First-principles data

Task: estimate the DFT (PBEsol) result for intermetallic IrAuIn2 in No. 47.
Answer: D(E) averaged from about 0.2 eV below to about 0.2 eV above E_F 0.413 states/eV per atom, ⟨v_F⟩ 6.994 10⁵ m/s, shear modulus (VRH average) 17.11 GPa, isotropic Young's modulus in the Voigt–Reuss–Hill (VRH) scheme 49.34 GPa, ħω_p (directional average) 6.118 eV and ab-plane unscreened plasma frequency 5.425 eV